Task: estimate the RPBE on r2SCAN+rVV10 geometries result for a shorted capacitor of polar (Pca21) Hf0.5Zr0.5O2 (001) between Mo(110) electrodes (8 cation planes thick, ordered alloy, bcc Mo strained to fit the film, abrupt single-domain model, polarization counted from cubic fluorite, with 1/2 O removed for each outermost cation at its top interface, at the top electrode) (remark: the same calculation in r2SCAN+rVV10 missed its lab check; includes any change in the interface's bonding).
Answer: ΔΦB for electrons (P away from electrode − P toward electrode) 0.35 eV

Task: estimate the r2SCAN ΔSCF on r2SCAN+rVV10 geometries result for a surface Al atom (bonded to F and 3 N; 1.7 Å below the adsorbate-free surface's top heavy atom; one of 2 alike) beside intact adsorbed ZrCl4 on AlN(0001), with three F for every four top Al atoms (coverage 1.00 per nm²) (remark: its lab check passed, but had no case like this; the slab has an unscreened polarization field; the slab's own field lowers the top's lines by roughly 0.55 eV against the substrate's; a bond of the surface opens).
Answer: ΔEB(Al 2p3/2) relative to the substrate line -0.31 eV and initial-state part of BE(Al 2p3/2) − BE(substrate Al 2p3/2) -0.70 eV

Q: What does PW6B95-D3(BJ)//ωB97X-D3(BJ) give for the oxidative addition RuH2(PF3)3(g) + SiH4(g) → RuH3(SiH3)(PF3)3(g) (remark: the same calculation in ωB97M-V missed its lab check on transition metals' reaction enthalpies; an atom bridges the metal and another atom in the product; the path may end in a higher isomer of the product)?
A: The reaction enthalpy ΔHr (298 K) is -99.6 kJ/mol.

Task: estimate the r2SCAN meta-GGA result for an O atom (bonded to 1 Ga and 3 Zn; 3.20 Å from the defect) at interstitial H (charge +1; as a hydroxyl; nearest metals Ga at 2.5 Å, Zn at 2.6 Å, Zn at 2.7 Å, Ga at 2.8 Å and Zn at 3.0 Å) in amorphous Ga-Zn oxide (Ga:Zn = 1:2) (remark: such values missed their lab check; a learned potential made the glass; includes a lasting rearrangement of the glass).
Answer: ¹⁷O quadrupolar coupling constant C_Q -2.61 MHz and EFG asymmetry parameter η 0.68

Task: estimate the r2SCAN on HSE06 geometries result for Hf on La's site next to interstitial H in hexagonal La2O3 (P-3m1) (charge -1, spin 1/2, about Cs symmetry, nucleus: H with 1 Hf at 2.10 Å and 4 La at 2.53 to 2.90 Å, part of the defect, 5.99 Å from the atom with the most spin) (remark: a lower, rearranged state exists; the cell is far too small for this state).
Answer: isotropic component of the ¹H hyperfine tensor 4.55 MHz, ¹H anisotropic hyperfine constant b (A∥ = a + 2b) 0.36 MHz and Voronoi spin population of the atom 0.002 electrons

Task: estimate the r2SCAN+rVV10 result for initially bare rutile SnO2(110), after replacing 4.7 O per nm² by S (1.29 nm² cell) (remark: sensitive to the slab's thickness).
Answer: energy of the highest occupied electronic state in the slab's upper half, with the vacuum level at zero -7.09 eV and E_CBM − E_vac for the slab's top half -5.24 eV

Task: estimate the harmonic transition-state theory on RPBE//rev-vdW-DF2 result for I atom transfer from adsorbed MoO2I2 to the Si-terminated Mo5Si3(110) surface, leaving MoO2I* (remark: close to its periodic image, so may depend on the cell's size; it probably has a faster way to split; no saddle, as the path falls straight to the products).
Answer: log10 kf(200 °C) in s⁻¹ 8.9, log10 kf(300 °C) in s⁻¹ 9.4, log10 kf(400 °C) in s⁻¹ 9.8, common logarithm of the rate constant of the back reaction in s⁻¹ per site, at 300 °C and unit coverages 4.1 and common logarithm of the reaction probability per molecule striking the surface from the gas at 300 °C 0.0

Q: What does r2SCAN+rVV10 give for a C atom (in C3H7O; bonded to H, O and 2 C) of the adsorbed product of the step Ti(OiPr)4 → Ti(OiPr)3* + OiPr* on clean wurtzite ZnO(10-10) (coverage 0.75 per nm²) (remark: the product may have lower forms)?
A: The interatomic distance between bonded C and H atoms is 1.10 Å, the interatomic distance between bonded C and O atoms is 1.43 Å, the length of the C–C bond is 1.52 Å and the height along the surface normal, measured from the adsorbate-free slab's topmost heavy atom is 2.3 Å.